Computed values

Q: What does ωB97M-V//r²SCAN+rVV10 give for the reaction Zr* + 4 F* + 3 HBr(g) → Zr vacancy + ZrFBr3(g) + 3 HF(g) at a top Zr atom (originally bonded to 6 F; already out on the surface, 6.4 Å from its lattice site) on fluorinated m-ZrO2(-111), F areal density 18.0 × 10¹⁴ cm⁻² (with surface reconstruction, 1.33 nm² surface cell) (remark: r2SCAN+rVV10 missed its lab check on which materials etch; the surface has many rebuilt forms, and lower ones may exist; the surface is metastable, as it has a lower form)?
A: The overall reaction energy per atom removed is 3.18 eV.

Task: estimate the r²SCAN+rVV10 result for the etch reaction SnF4(s) + 2 HI(g) → SnF2I2(g) + 2 HF(g) of bulk SnF4 (I4/mmm).
Answer: overall reaction energy per atom removed 0.74 eV